Computed values

SnGe [P-6m2, no. 187], neutral antisite Ge on the Sn sublattice (site 1 of 3), 36-site supercell
functional: DFT-r2SCAN
calculated energy gap between occupied and unoccupied states: 0.000 eV

Mn2Rh3Sb [P-3m1], (10-10) surface, 3.8 Å film
functional: DFT-PBEsol
surface energy σ: 2.01 J/m^2

IrGe2 [C2/m, no. 12], neutral Ge vacancy (4-fold site), 36-site supercell
functional: DFT-r2SCAN
N(E) within ~0.4 eV of EF: 0.379 states/eV per atom

Ti5Ge3 [P63/mcm], Cd substituting for Ge, 1 in 12
functional: DFT-HSE06
N(E) within ~0.4 eV of EF: 0.430 states/eV per atom

GeSi4C5 [C2, no. 5], substitutional Al on the Ge site, 1-in-4 replacement
functional: DFT-r2SCAN
unit cell dimension a: 9.952 angstrom
unit-cell edge length b: 4.446 angstrom
length of lattice vector c: 7.045 angstrom
average nearest-neighbor distance at the 2-coordinate dopant site: 1.997 angstrom
atomic volume change ΔΩ/Ω0: 0.028 %

Pb5CdS6 [P-3m1, no. 164], (10-10) face, 10.7 Å thick
functional: PET-MAD-S 1.6 (machine-learned potential)
surface energy σ: 0.43 J/m^2

V5Ru3 [Cmmm, no. 65]
functional: PET-OMat-S (machine-learned potential)
formation energy per atom: -0.30 eV atom⁻¹

Y6Si2SbTe3 [P-1], neutral Sb-on-Si antisite, 36-atom cell
functional: DFT-r2SCAN
mean radial displacement of the defect's first coordination shell (positive outward): 0.142 angstrom
maximum host-atom displacement: 0.186 angstrom

ZnTiN2 [I-42d], neutral Ti-on-Zn antisite, 40-atom cell, from the pure elements
functional: DFT (LDA)
remark: doubtful: it includes the strain energy of another functional's geometry
defect formation enthalpy ΔHf: -1.79 eV

WMn2Ga [Fm-3m], neutral Mn vacancy, 32-atom cell, from the pure elements
functional: PET-OMat-S (machine-learned potential)
defect formation enthalpy ΔHf: 1.47 eV

Cd2SSe [I41/amd, no. 141], (110) face, 5.9 Å thick
functional: DFT (LDA)
remark: doubtful: it includes the strain energy of another functional's geometry
surface energy σ: 0.86 J/m^2

Nb3Mo4 [R-3, no. 148]
functional: DFT-PBEsol
bulk modulus B0: 239 GPa

Zr5Si3 [P-31m], Sb substituting for Si, 1 in 18
functional: HSEsol
N(E) within ~0.4 eV of EF: 0.366 states/eV per atom

Zr2IClBr4 [Amm2, no. 38]
functional: r²SCAN+D3(BJ)
formation energy per atom: -1.78 eV atom⁻¹

NbW2C3 [P-6m2, no. 187], substitutional S on the C site (next to 6 W), 1-in-12 replacement
functional: N12
substitution energy E_sub: 0.00 eV

Ti2CrCo [P4/mmm], (110) surface, 4.2 Å film
functional: DFT-HSE06
N(E) within ~0.2 eV of EF: 0.614 states/eV per atom

AlTaS4 [P2/m, no. 10]
functional: rev-vdW-DF2
volume: 20.2 Å3/atom

TiNi4Cu [F-43m, no. 216], neutral Cu vacancy, supercell size: 24 atoms, reference: pure elements
functional: TM
remark: doubtful: it includes the strain energy of another functional's geometry
defect formation enthalpy ΔHf: 2.41 eV

TaVFe4 [F-43m, no. 216]
functional: DFT-PBEsol
remark: doubtful
N(E) within ~0.4 eV of EF: 1.381 states/eV per atom
spin polarization P close to the Fermi level: -3.41 %
maximum atom-resolved spin moment: 0.991 μ_B

NiCu4 [I4/mmm, no. 139], neutral Cu vacancy (next to 8 Cu and 4 Ni), nickel-rich, 25 atoms/cell
functional: DFT-r2SCAN
defect formation enthalpy ΔHf: 1.45 eV

CrMnCoSi [F-43m, no. 216], neutral antisite Mn on the Si sublattice, supercell size: 32 atoms, reference: pure elements
functional: DFT-r2SCAN
remark: doubtful: the cell may not be fully relaxed
defect formation enthalpy ΔHf: -3.34 eV

EuCd2Sb2 [P-3m1, no. 164]
functional: PET-OMat-S (machine-learned potential)
formation energy per atom: -0.50 eV atom⁻¹

Nb2C [P-3m1, no. 164], substitutional O on the C site, 1-in-9 replacement
functional: DFT-PBEsol
N(E) within ~0.4 eV of EF: 0.468 states/eV per atom

BaS2 [C2/c, no. 15], (010) face, 9.4 Å thick
functional: rev-vdW-DF2
valence band maximum below the vacuum level: 4.58 eV

V6MoAl [Pm-3, no. 200], neutral Mo vacancy, supercell size: 32 atoms, reference: pure elements
functional: DFT (LDA)
remark: doubtful: it includes the strain energy of another functional's geometry
defect formation enthalpy ΔHf: 3.51 eV

SrTi4O8 [R-3m], Mn substituting for Ti (site 1 of 2), 1 in 8
functional: r²SCAN+rVV10
spin polarization P close to the Fermi level: 45.59 %
maximum atom-resolved spin moment: 4.240 μ_B

Y2FeRu3As2P2 [C2]
functional: DFT-r2SCAN
volume: 16.1 Å3/atom

PtCu6 [R-3, no. 148], (10-11) face, 12.9 Å thick
functional: MEAM (force field)
surface energy σ: 1.41 J/m^2

Zr2ZnN [Cmcm, no. 63], (100) face, 4.9 Å thick
functional: DFT-r2SCAN
N(E) within ~0.2 eV of EF: 0.904 states/eV per atom

Ta2NbMo2S10 [P1, no. 1], substitutional N on the S site (site 5 of 10), 1-in-20 replacement
functional: HSE06+D3(BJ)
N(E) within ~0.4 eV of EF: 0.207 states/eV per atom

ZnAs2F12 [P-1]
functional: HSE06+D3
unit cell dimension a: 4.953 angstrom
unit-cell edge length b: 5.260 angstrom
length of lattice vector c: 8.625 angstrom
volumetric mass density: 3.885 g cm⁻³
average nearest-neighbor distance ⟨dNN⟩: 1.760 angstrom
average interlayer distance d: 8.227 angstrom

Zr2N2O [I4/mmm, no. 139], (101) face, 11.3 Å thick
functional: vdW-DF2
remark: doubtful: it includes the strain energy of another functional's geometry
surface energy σ: 0.91 J/m^2